Computed values

With DD-r2SCAN, we obtain for the O_C–Hᵢ complex in 4H-SiC (in its lowest form at each charge) (remark: not checked against measurements) a relaxation volume (charge -1, Fermi level at the valence band top) of 5.1 Å³, a relaxation volume (charge -1, Fermi level at the conduction band bottom) of 4.7 Å³, a slope of the formation energy with tensile biaxial strain in the (001) plane (charge -1, Fermi level at the valence band top) of 33 meV/%, a slope of the formation energy with tensile strain under uniaxial stress along [100] (charge -1, Fermi level at the valence band top, minimum over orientations) of -34 meV/% and a slope of the formation energy with tensile strain under uniaxial stress along [100] (charge -1, Fermi level at the valence band top, maximum over orientations) of 102 meV/%.

Calculations on the Mg_Al–V_O complex in α-Al₂O₃ (in its lowest form at each charge) with hybrid DFT (HSE06) (remark: not checked against measurements) yield a relaxation volume (charge -1, Fermi level at the valence band top) of 3.1 Å³, a relaxation volume (charge -1, Fermi level at the conduction band bottom) of -5.2 Å³, a slope of the formation energy with tensile biaxial strain in the (001) plane (charge -1, Fermi level at the valence band top) of -167 meV/%, a slope of the formation energy with tensile strain under uniaxial stress along [100] (charge -1, Fermi level at the valence band top, minimum over orientations) of -68 meV/% and a slope of the formation energy with tensile strain under uniaxial stress along [100] (charge -1, Fermi level at the valence band top, maximum over orientations) of -51 meV/%.

Calculations on Cu_Zr in baddeleyite (ZrO₂) (in its lowest form at each charge) with DD-r2SCAN (remark: not checked against measurements) yield a relaxation volume (charge -2, Fermi level at the valence band top) of 2.4 Å³ and a relaxation volume (charge -2, Fermi level at the conduction band bottom) of 1.8 Å³.

With DD-r2SCAN, we obtain for the Hᵢ–Hᵢ complex in zircon-type ZrSiO₄ (in its lowest form at each charge) (remark: the pair may not be bound; not checked against measurements) a relaxation volume (charge +2, Fermi level at the valence band top) of 4.0 Å³, a relaxation volume (charge +2, Fermi level at the conduction band bottom) of 12.6 Å³, a slope of the formation energy with tensile biaxial strain in the (001) plane (charge +2, Fermi level at the valence band top) of -80 meV/%, a slope of the formation energy with tensile strain under uniaxial stress along [100] (charge +2, Fermi level at the valence band top, minimum over orientations) of -44 meV/% and a slope of the formation energy with tensile strain under uniaxial stress along [100] (charge +2, Fermi level at the valence band top, maximum over orientations) of -33 meV/%.

Calculations on Co on In's site in bixbyite In2O3 in Ia-3 (in its lowest form at each charge) with DD-r2SCAN (remark: not checked against measurements) yield a relaxation volume (charge -1, Fermi level at the valence band top) of -3.2 Å³ and a relaxation volume (charge -1, Fermi level at the conduction band bottom) of -8.9 Å³.

With DD-r2SCAN, we obtain for Sc_Si in alpha-quartz SiO₂ (in its lowest form at each charge) (remark: not checked against measurements) a relaxation volume (charge -1, Fermi level at the valence band top) of 23.7 Å³, a relaxation volume (charge -1, Fermi level at the conduction band bottom) of 3.0 Å³, a slope of the formation energy with tensile biaxial strain in the (001) plane (charge -1, Fermi level at the valence band top) of -106 meV/%, a slope of the formation energy with tensile strain under uniaxial stress along [100] (charge -1, Fermi level at the valence band top, minimum over orientations) of -72 meV/% and a slope of the formation energy with tensile strain under uniaxial stress along [100] (charge -1, Fermi level at the valence band top, maximum over orientations) of 9 meV/%.

With DFT (r2SCAN), we obtain for Cᵢ in calcium silicide (CaSi₂) in R3̄m, #166 (remark: a host atom left its site as it relaxed) a relaxation volume (192-site supercell) of 13.1 Å³, a distance from the defect atom to the nearest Si atom of 1.81 Å and a Bader charge of the C defect atom of -2.69 e.

With DFT (r2SCAN), we obtain for I on Cu's site in Cu in Fm-3m a relaxation volume (216-site supercell) of 17.1 Å³, a distance from the defect atom to the nearest Cu atom of 2.67 Å and a Bader charge of the I defect atom of -0.21 e.

With DFT (PBEsol), we obtain for Hᵢ in Ge (in the lowest form on its migration path) (remark: the same calculation in r2SCAN missed its lab check) a relaxation volume (charge -1, Fermi level at the valence band top) of 3.6 Å³ and a relaxation volume (charge -1, Fermi level at the conduction band bottom) of -3.4 Å³.

With hybrid DFT (HSE06), we obtain for Mn_B in BN in F4̄3m, #216 (in its lowest form at each charge) (remark: not checked against measurements) a relaxation volume (charge -1, Fermi level at the valence band top) of 11.7 Å³, a relaxation volume (charge -1, Fermi level at the conduction band bottom) of 11.2 Å³, a slope of the formation energy with tensile biaxial strain in the (001) plane (charge -1, Fermi level at the valence band top) of -460 meV/% and a slope of the formation energy with tensile strain under uniaxial stress along [110] (charge -1, Fermi level at the valence band top) of -232 meV/%.

With DFT (r2SCAN), we obtain for the Si_In–Hᵢ complex in CuAu-type In₀.₅Ga₀.₅As (an ordered alloy, in its lowest form at each charge) (remark: the pair may not be bound; not checked against measurements) a relaxation volume (charge +2, Fermi level at the valence band top) of 3.7 Å³, a relaxation volume (charge +2, Fermi level at the conduction band bottom) of 34.4 Å³, a slope of the formation energy with tensile biaxial strain in the (001) plane (charge +2, Fermi level at the valence band top) of -102 meV/%, a slope of the formation energy with tensile strain under uniaxial stress along [100] of the tetragonal cell (charge +2, Fermi level at the valence band top, minimum over orientations) of -67 meV/% and a slope of the formation energy with tensile strain under uniaxial stress along [100] of the tetragonal cell (charge +2, Fermi level at the valence band top, maximum over orientations) of -34 meV/%.

With DFT (PBEsol), we obtain for Ta_Al in L12 Al₃Sc in Pm3̄m, #221 (remark: not checked against measurements) a relaxation volume of 6.4 Å³, a slope of the formation energy with tensile biaxial strain in the (001) plane (minimum over orientations) of -80 meV/%, a slope of the formation energy with tensile biaxial strain in the (001) plane (maximum over orientations) of -14 meV/%, a slope of the formation energy with tensile strain under uniaxial stress along [100] (minimum over orientations) of -60 meV/% and a slope of the formation energy with tensile strain under uniaxial stress along [100] (maximum over orientations) of -6 meV/%.

Calculations on boron hopping between interstitial positions in Co in Fm3̄m, #225 (ferromagnetic, at the highest saddle for diffusion in three dimensions, B next to 6 Co) with RPBE (remark: rough, from a coarse k-mesh) yield a relaxation volume of 8.7 Å³.

With hybrid DFT (HSE06), we obtain for the B_Al–Mg_Al complex in aluminum nitride (AlN) (in its lowest form at each charge) (remark: not checked against measurements) a relaxation volume (charge +1, Fermi level at the valence band top) of 1.5 Å³, a relaxation volume (charge +1, Fermi level at the conduction band bottom) of 8.5 Å³, a slope of the formation energy with tensile biaxial strain in the (001) plane (charge +1, Fermi level at the valence band top) of -9 meV/%, a slope of the formation energy with tensile strain under uniaxial stress along [100] (charge +1, Fermi level at the valence band top, minimum over orientations) of -34 meV/% and a slope of the formation energy with tensile strain under uniaxial stress along [100] (charge +1, Fermi level at the valence band top, maximum over orientations) of 58 meV/%.

With DFT (r2SCAN), we obtain for interstitial Si in HfSi in Pnma a relaxation volume (192-site supercell) of 18.8 Å³, a distance from the defect atom to the nearest Hf atom of 2.42 Å and a Bader charge of the Si defect atom of -0.97 e.

Calculations on the B_Ge–P_Si complex in zinc blende Si₀.₅Ge₀.₅ (an ordered alloy, in its lowest form at each charge) with DD-r2SCAN (remark: not checked against measurements) yield a relaxation volume (charge 0) of -23.1 Å³, a slope of the formation energy with tensile biaxial strain in the (001) plane (charge 0) of 163 meV/% and a slope of the formation energy with tensile strain under uniaxial stress along [110] (charge 0) of 78 meV/%.